First-principles data

## NbMo₅ (C2/m, No. 12)
DFT-r2SCAN results
formation energy: -0.1 eV/atom